DFT results

transition-state theory on r2SCAN+rVV10 predicts that MoCl5 adsorbed on a full inhibitor layer of CF3COOH (bound by CF3COOH + OH* → C2O2F3* + H2O; 3.4 per nm²) on amorphous SiO2 surface bearing 4.1 OH groups per nm² (supercell area 1.45 nm², p_gas = 10 Pa) (remark: not checked against measurements; one patch of a glass that a learned potential made; the slab has a lower form; with estimated vibrations) has a log10 of the equilibrium fractional coverage by the intact molecule, ignoring reactions (400 °C) of -8.8.

transition-state theory on rev-vdW-DF2//r2SCAN+rVV10 predicts that HfCl4 adsorbed on a full inhibitor layer of iodoethane (bound by EtI → C2H5* + I*; 2.7 per nm²), less one molecule per cell, on bare Cu(111) surface (supercell area 1.48 nm², p_gas = 10 Pa) (remark: not checked against measurements; with estimated vibrations) has a log10 of the equilibrium fractional coverage by the intact molecule, ignoring reactions (250 °C) of -4.1.

transition-state theory on rev-vdW-DF2//r2SCAN+rVV10 gives MoO2Cl2 adsorbed on a full inhibitor layer of benzaldehyde (bound by benzaldehyde → C7H5O* + ½ H2; 2.0 per nm²) on bare Mo(110) surface (supercell area 1.54 nm², p_gas = 10 Pa) (remark: not checked against measurements; with estimated vibrations) a log10 of the equilibrium fractional coverage by the intact molecule, ignoring reactions (400 °C) of 0.0.

transition-state theory on rev-vdW-DF2//r2SCAN+rVV10 gives bis(ethylbenzene)molybdenum adsorbed on a full inhibitor layer of (dimethylamino)trimethylsilane (bound by SiMe3(NMe2) → SiC5H14N* + ½ H2; 2.0 per nm²), less one molecule per cell, on bare W(110) surface (supercell area 1.48 nm², p_gas = 10 Pa) (remark: not checked against measurements; a structure isn't fully relaxed; with estimated vibrations) a log10 of the equilibrium fractional coverage by the intact molecule, ignoring reactions (250 °C) of 0.0.

transition-state theory on r2SCAN+rVV10 predicts that dimethylbis(methylcyclopentadienyl)hafnium adsorbed on amorphous TiO2 surface bearing 4.1 OH groups per nm² (supercell area 1.46 nm², p_gas = 10 Pa) (remark: not checked against measurements; one patch of a glass that a learned potential made) has a log10 of the equilibrium fractional coverage by the intact molecule, ignoring reactions (250 °C) of -3.6.

transition-state theory on r2SCAN+rVV10 predicts that HfCl4 adsorbed on a full inhibitor layer of butylamine (bound by BuNH2 → C4H11N*; 1.7 per nm²), less one molecule per cell, on a-Si3N4 slab terminated by NH2 (4.3 nm⁻²) and NH (4.3 nm⁻²) (supercell area 1.16 nm², p_gas = 10 Pa) (remark: not checked against measurements; one patch of a glass that a learned potential made; the slab has a lower form; with estimated vibrations) has a log10 of the equilibrium fractional coverage by the intact molecule, ignoring reactions (250 °C) of 0.0.

transition-state theory on optB88-vdW//r2SCAN+rVV10 gives RuO4 adsorbed on a full inhibitor layer of benzenethiol (bound by PhSH → C6H5* + S* + ½ H2; 1.9 per nm²) on bare Ru(0001) surface (supercell area 1.57 nm², p_gas = 10 Pa) (remark: not checked against measurements; the inhibitors move aside, over an unknown barrier; with estimated vibrations) a log10 of the equilibrium fractional coverage by the intact molecule, ignoring reactions (250 °C) of 0.0.

transition-state theory on rev-vdW-DF2//r2SCAN+rVV10 predicts that butanethiol adsorbed on aminated m-HfO2(001) slab carrying bridge-bonded NH2 (3.8 nm⁻²) and bridge-bonded OH (3.8 nm⁻²) (supercell area 1.06 nm², p_gas = 10 Pa) (remark: not checked against measurements; the slab has a lower form) has a log10 of the equilibrium fractional coverage by the intact molecule, ignoring reactions (250 °C) of -7.8.

transition-state theory on HSE06-D3(BJ)//r2SCAN+rVV10 gives H2O adsorbed on a full inhibitor layer of butylphosphonic acid (bound by BuPO3H2 + OH* → PC4H10O3* + H2O; 5.4 per nm²) on amorphous Al2O3 surface bearing 7.2 OH groups per nm² (supercell area 1.11 nm², p_gas = 10 Pa) (remark: r2SCAN+rVV10 missed its lab check on layers' densities and losses; one patch of a glass that a learned potential made; the reference surface relaxed to a lower form; the slab has a lower form) a log10 of the equilibrium fractional coverage by the intact molecule, ignoring reactions (250 °C) of -8.3.

transition-state theory on ωB97M-V//r2SCAN+rVV10 predicts that tetrakis(dimethylamido)hafnium adsorbed on a full inhibitor layer of (dimethylamino)trimethylsilane (bound by SiMe3(NMe2) + H* → SiC3H9* + C2H7N; 3.9 per nm²) on amorphous Ta2O5 with 4.7 OH per nm² (1.27 nm² cell, gas at 10 Pa) (remark: not checked against measurements; one patch of a glass that a learned potential made; the slab has a lower form; with estimated vibrations) has a log10 of the equilibrium fractional coverage by the intact molecule, ignoring reactions (250 °C) of -8.3.

transition-state theory on rev-vdW-DF2//r2SCAN+rVV10 predicts that SiH2I2 adsorbed on bare (100) face of TiN (supercell area 1.16 nm², p_gas = 10 Pa) (remark: not checked against measurements) has a log10 of the equilibrium fractional coverage by the intact molecule, ignoring reactions (250 °C) of 0.0.

transition-state theory on r2SCAN+rVV10 gives (cyclopentadienyl)trimethoxohafnium adsorbed on W native oxide, modeled as a-WO3 with 4.1 OH/nm² (supercell area 1.46 nm², p_gas = 10 Pa) (remark: not checked against measurements; a structure isn't fully relaxed; one patch of a glass that a learned potential made; the adsorbed molecule has a nearly broken bond) a log10 of the equilibrium fractional coverage by the intact molecule, ignoring reactions (250 °C) of -0.6.